Calculated properties

Calculations on a C–Y defect pair (C_Al–Y_Al) in sapphire (Al2O3) (C1-symmetric defect with net charge +2) with PBEsol at r2SCAN's lattice yield a mean distance from C to 3 O neighbours (for the defect's C) of 1.299 Å.